First-principles data

Calculations on the point defect Vac_Au^{0} in Au1 Na2 Sn1 (space group F-43m) (32-atom supercell, referenced to the pure elements) with SevenNet-0 (machine-learned potential) yield a defect formation energy of 1.3 eV. Calculations on Al1 As4 Ga4 P1 (space group Imm2) with MACE-MPA-0 (machine-learned potential) (remark: without LO-TO splitting) yield a top optical phonon of 389 cm⁻¹. Calculations on Bi1 Sb1 Te3 (space group P2/m) with PBE+D3(BJ) yield a volume of 33 Å³ per atom. Calculations on the (010) surface of InGaAlN3 (space group Cm) (9.8 Å film) with HSE06@PBE yield an ionization potential of 6.1 eV.